DFT results

According to PET-MAD-S 1.6 (machine-learned potential), RbNaTiF6 (space group F-43m, #216) has a bulk modulus B0 of 35 GPa.

According to GGA-PBE, TiFeO3 (space group R3c) (remark: doubtful) has a mean density of states in a window of roughly ±0.2 eV centred on EF of 0.399 states/eV per atom and a DOS spin polarization near EF of -99.96 %.